Simulation summary

Cu4La3SrO12 [No. 204]; DFT-r2SCAN; largest atomic moment 0.40 μB; magnetisation 0.00 T; size of the spin polarisation at Fermi level 0.0 %; lead of parallel spins over the best other order -8.9 meV per magnetic atom
Sr2NiH4 [P213]; DD-r2SCANH with spin-orbit coupling; theoretical band gap 2.34 eV
Al3CaBa2Si3 [No. 193]; DFT-r2SCAN; volume 26.2 Å³/atom
SnCuLaS3 [No. 63]; DFT-PBEsol; energy of formation -1.12 eV/atom
PdBr2 [C2/m]; DFT-r2SCAN; net moment 0.00 μB/atom
Li4As2Se3 [No. 13]; DFT-r2SCAN; volume 21.8 Å³/atom
IrB [No. 187]; DFT-PBE; net moment 0.00 μB/atom
Nb2VC2 [Immm]; DFT-r2SCAN; density 7.14 g/cm³; energy above competing phases 78 meV/atom; cohesive energy 7.12 eV/atom; states at Fermi level 0.44 per eV per atom
InTlRb2H4 [No. 26]; DFT-HSE06; energy of formation -0.11 eV/atom
DyMgRhPb [F-43m]; DFT-r2SCAN; energy of formation -0.42 eV/atom
Mn4Bi2Se7 [No. 160]; r2SCAN+rVV10; theoretical band gap 1.32 eV
Zr5Sb3P [No. 193]; DFT-PBEsol; net moment 0.00 μB/atom